| formula | symmetry | theory | remark | formation energy per atom [eV/atom] |
|---|---|---|---|---|
| Pb2HfZrO6 | P4mm | DFT-r2SCAN | - | -2.80 |
| Y2AlGaO6 | R3 | DFT-PBE | - | -2.85 |
| InGaTe$_{3}$ | R3c | DFT-PBE | - | -0.16 |
| Mn3Co6Ga2Ge | P-3m1 | DFT-PBEsol | - | -0.27 |
| WSbBr | P-6m2 | PET-MAD-S 1.6 (machine-learned potential) | doubtful: it includes the strain energy of another functional's geometry | 0.32 |
| Ni$_{2}$Ga | P6$_{3}$/mmc | DFT-PBEsol | - | -0.37 |
| Zn$_{3}$S$_{2}$Se | C222 | PBE+D3(BJ) | - | -0.64 |
| Ti$_{2}$HgN$_{2}$ | P4mm | DFT-PBEsol | - | -0.95 |